α-cristobalite SiO2(101) at a hydroxyl coverage of 4.9 nm⁻² (one OH per silanol Si), reaction B-O-H* + Sn(NMe2)4 → B-O-Sn(NMe2)3* + HNMe2 (next cycle's ligand exchange; following O-H* + BCl3 → O-BCl2* + HCl and then O-BCl2* + H2O → O-BCl(OH)* + HCl and then O-BCl(OH)* + H2O → O-B(OH)2* + HCl; the grafted B is bonded to one O of the surface), in-plane supercell area of 1.63 nm² by transition-state theory on HSE06-D3(BJ)//r2SCAN+rVV10 with a ωB97M-V cluster correction (remark: r2SCAN+rVV10 missed its lab check on barriers; a lower path may exist; the products lie above the transition state) => log10(kf/s⁻¹) at 100 °C starting from the adsorbed pre-reaction complex 6.1, log10(kf/s⁻¹) at 200 °C starting from the adsorbed pre-reaction complex 7.4, log10(kf/s⁻¹) at 300 °C starting from the adsorbed pre-reaction complex 8.2, log10(kf/s⁻¹) at 400 °C starting from the adsorbed pre-reaction complex 8.8